{"compound": "Ta₃ZnC₂", "space_group": "No. 194", "system": "B on the C site, 1 out of 16", "method": "r²SCAN+SOC", "substitution energy [eV]": 0.10}
{"compound": "In₂Po₅", "space_group": "No. 12", "system": "2D sheet, 2-layer stack", "method": "PET-MAD-S 1.6+D3(BJ) (machine-learned potential)", "energy of cleavage [J/m^2]": 0.42}
{"compound": "CsIrS₂", "space_group": "No. 194", "system": "neutral S vacancy defect, 32 atoms/cell", "method": "CAM-B3LYP+SOC", "remark": "doubtful: the k-mesh, or the interpolation on it, may be too coarse", "calculated width of the largest electronic gap close to EF [eV]": 3.158, "calculated HOMO-LUMO energy gap ΔEHL [eV]": 3.158}
{"compound": "YNi₄As₂", "space_group": "No. 136", "system": "neutral As vacancy defect, 28 atoms/cell", "method": "r²SCAN+rVV10", "density of states N(E) averaged over approximately EF ± 0.4 eV [states/eV per atom]": 0.791}